Calculated properties

Task: estimate the r2SCAN result for In2Li3Na3F12 garnet.
Answer: Pugh's ductility index (B/G) 2.12, longitudinal sound velocity 4.44 km s⁻¹, transverse elastic wave velocity vt 2.39 km s⁻¹, mean sound speed 2.67 km s⁻¹, Debye temperature (ΘD) 342 K and minimum lattice thermal conductivity 0.95 W/(m·K)

Q: What does r2SCAN give for InCa4GeN2 (Amm2, No. 38)?
A: The formation enthalpy is -0.82 eV per atom.